Relaxed structures from a DFT study of RuO4 adsorbed on bare In0.5Ga0.5As(110)

They can include metastable forms and reference structures, such as a clean host or a free molecule. Learned potentials proposed many of the starting structures, and made any amorphous part.

A slab (As30Ga15In15O4Ru), relaxed in r2SCAN+rVV10 with the first 24 atoms held:
65
Lattice="10.1604 0 0 -0.0606 14.3474 0 0 0 26" pbc="T T F"
As 9.29 2.441 5
As 2.495 7.223 5.001
As 5.863 12.005 5.002
As 2.868 0.101 5.187
As 6.235 4.884 5.186
As 9.6 9.665 5.185
In 0.324 0.246 5.726
In 3.692 5.027 5.726
In 7.057 9.808 5.729
Ga 7.025 2.679 5.833
Ga 0.23 7.46 5.834
Ga 3.598 12.243 5.835
As 5.894 1.146 7.337
In 0.028 3.471 7.277
As 9.26 5.927 7.338
In 3.393 8.253 7.279
As 2.467 10.711 7.339
In 6.761 13.036 7.279
Ga 3.418 1.101 7.382
Ga 6.785 5.884 7.382
Ga -0.008 10.668 7.379
As 2.648 3.445 7.492
As 6.013 8.226 7.495
As 9.381 13.01 7.493
As 2.553 0.02 9.44
As 9.273 9.538 9.431
In 3.449 11.94 9.433
In 6.851 2.288 9.499
As 9.477 2.284 9.541
Ga 3.488 4.659 9.498
As 5.961 4.76 9.452
As 2.635 6.996 9.469
In 0.005 7.072 9.514
Ga 6.785 9.443 9.515
As 6.061 11.828 9.54
Ga 0.005 14.265 9.487
Ga 3.403 8.355 11.343
As 2.571 3.535 11.502
As 5.865 8.26 11.533
As 2.624 10.658 11.527
As 9.258 13.099 11.472
Ga 0.103 3.445 11.606
Ga 6.793 13.004 11.617
In 3.439 1.033 11.731
As 6.074 1.004 11.653
In 6.803 5.797 11.749
As 9.473 5.797 11.693
In -0.004 10.645 11.664
O 2.328 7.647 12.774
Ga 7.179 2.568 13.155
Ga 0.379 7.374 13.238
Ga 3.683 12.015 13.238
In 0.329 0.215 13.261
In 7.055 9.797 13.269
In 3.591 4.529 13.686
As 9.523 2.572 13.798
As 6.048 12.128 13.806
As 9.555 9.486 13.946
As 6.189 4.596 14.024
As 2.722 14.141 13.998
Ru 2.855 8.245 14.537
O 3.213 9.861 14.787
O 1.281 6.949 14.917
O 3.623 6.92 15.678
As 2.305 5.684 15.789

A slab (As30Ga15In15O4Ru), relaxed in r2SCAN+rVV10 with the first 24 atoms held:
65
Lattice="10.1604 0 0 -0.0606 14.3474 0 0 0 26" pbc="T T F"
As 9.29 2.441 5
As 2.495 7.223 5.001
As 5.863 12.005 5.002
As 2.868 0.101 5.187
As 6.235 4.884 5.186
As 9.6 9.665 5.185
In 0.324 0.246 5.726
In 3.692 5.027 5.726
In 7.057 9.808 5.729
Ga 7.025 2.679 5.833
Ga 0.23 7.46 5.834
Ga 3.598 12.243 5.835
As 5.894 1.146 7.337
In 0.028 3.471 7.277
As 9.26 5.927 7.338
In 3.393 8.253 7.279
As 2.467 10.711 7.339
In 6.761 13.036 7.279
Ga 3.418 1.101 7.382
Ga 6.785 5.884 7.382
Ga -0.008 10.668 7.379
As 2.648 3.445 7.492
As 6.013 8.226 7.495
As 9.381 13.01 7.493
As 5.92 4.736 9.418
Ga 6.86 9.554 9.411
As 9.314 9.566 9.423
As 2.552 0.027 9.471
In 6.83 2.27 9.517
As 9.459 2.251 9.533
Ga 3.447 4.634 9.507
As 2.667 6.991 9.519
In 0.032 7.102 9.501
In 3.416 11.921 9.465
As 6.039 11.877 9.536
Ga 0.004 14.227 9.516
Ga 3.622 8.342 11.331
As 6.058 8.344 11.368
As 2.535 3.538 11.53
As 2.625 10.558 11.518
As 9.258 13.053 11.514
Ga 0.057 3.439 11.583
As 9.413 5.783 11.614
As 6.039 1.014 11.685
In 6.774 5.838 11.657
In 0.003 10.565 11.725
Ga 6.784 12.994 11.651
In 3.403 1.009 11.819
O 3.332 7.495 13.042
Ga 7.056 2.663 13.162
In 0.271 0.232 13.31
In 3.494 5.106 13.421
In 7.013 9.729 13.397
Ga 3.575 11.804 13.404
Ga 0.093 7.134 13.456
As 9.429 2.622 13.78
As 6.004 12.102 13.781
As 6.071 4.774 13.962
As 9.552 9.385 14.016
As 2.661 14.055 14.035
Ru 3.774 8.607 14.528
O 5.496 8.472 14.606
O 3.162 10.265 14.657
As 1.62 6.077 15.094
O 2.788 7.409 15.56

A slab (As30Ga15In15O4Ru, net moment 2 μB), relaxed in r2SCAN+rVV10 with the first 24 atoms held:
65
Lattice="10.1604 0 0 -0.0606 14.3474 0 0 0 26" pbc="T T F"
As 9.29 2.441 5
As 2.495 7.223 5.001
As 5.863 12.005 5.002
As 2.868 0.101 5.187
As 6.235 4.884 5.186
As 9.6 9.665 5.185
In 0.324 0.246 5.726
In 3.692 5.027 5.726
In 7.057 9.808 5.729
Ga 7.025 2.679 5.833
Ga 0.23 7.46 5.834
Ga 3.598 12.243 5.835
As 5.894 1.146 7.337
In 0.028 3.471 7.277
As 9.26 5.927 7.338
In 3.393 8.253 7.279
As 2.467 10.711 7.339
In 6.761 13.036 7.279
Ga 3.418 1.101 7.382
Ga 6.785 5.884 7.382
Ga -0.008 10.668 7.379
As 2.648 3.445 7.492
As 6.013 8.226 7.495
As 9.381 13.01 7.493
As 5.921 4.731 9.414
Ga 6.846 9.533 9.425
As 9.305 9.57 9.425
As 2.551 0.025 9.467
In 6.831 2.266 9.517
As 9.46 2.252 9.534
Ga 3.448 4.646 9.5
As 2.669 7.005 9.536
In 0.04 7.118 9.49
In 3.419 11.923 9.458
As 6.039 11.869 9.538
Ga 0.004 14.225 9.517
Ga 3.605 8.362 11.365
As 6.033 8.367 11.388
As 2.535 3.538 11.517
As 2.602 10.577 11.517
As 9.248 13.052 11.516
Ga 0.057 3.438 11.586
As 9.4 5.78 11.592
In 6.758 5.867 11.634
As 6.039 1.008 11.685
In -0.026 10.562 11.737
Ga 6.777 12.982 11.655
In 3.405 1.015 11.807
Ga 7.066 2.663 13.146
O 3.269 7.532 13.08
In 0.273 0.232 13.299
In 3.561 5.094 13.375
Ga 10.109 7.184 13.436
Ga 3.593 11.854 13.362
In 6.894 9.696 13.467
As 9.433 2.62 13.781
As 6.001 12.125 13.809
As 6.105 4.78 13.952
As 9.478 9.41 14.045
As 2.66 14.077 14.029
Ru 3.68 8.632 14.601
O 3.122 10.301 14.6
O 5.416 8.492 14.771
As 1.591 6.034 14.934
O 2.558 7.448 15.504
